Simulation summary

| crystal | case | theory | remark | result |
|---|---|---|---|---|
| InGaZnO4 in the amorphous state | In atom (neighbours O at 2.05, 2.07, 2.10, 2.28 and 2.48 Å; nearest metal Zn at 3.26 Å; 3.89 Å from the defect) at an O vacancy (charge +1; the missing O was bonded to 1 Ga and 3 Zn; nearest metals Zn at 1.8 Å, Zn at 1.9 Å, Zn at 2.6 Å, Ga at 3.0 Å and In at 3.4 Å) | LAK on r2SCAN geometries | not checked against measurements; a learned potential made the glass; the isotropic part lacks core polarization; this form is never the stable one in HSE06 | isotropic hyperfine parameter a for In-115 27.4 MHz; ¹¹⁵In A-tensor principal value (smallest by absolute value) 25.8 MHz; principal hyperfine parameter Aii of ¹¹⁵In (second largest in magnitude) 27.2 MHz; A_max(¹¹⁵In) (hyperfine principal value of largest magnitude) 29.2 MHz |
| the intermediate in the aqueous oxidation of the Ge-H bond of Ge(SiH3)F2-H (a cluster model of SiGe) by HO2⁻ | 3 further explicit waters, etchant at 1 mol/L, multistep oxidation; at this point: adduct | ωB97M-V/SMD//B3LYP-D4 | - | Wiberg bond order (WBO) of the germanium–hydrogen bond to the leaving group 0.91; central Ge atomic charge (IAO) 1.06 e; intrinsic atomic orbital (IAO) charge of the departing hydrogen -0.11 e; Ge–O Wiberg index for the newly created bond 0.65 |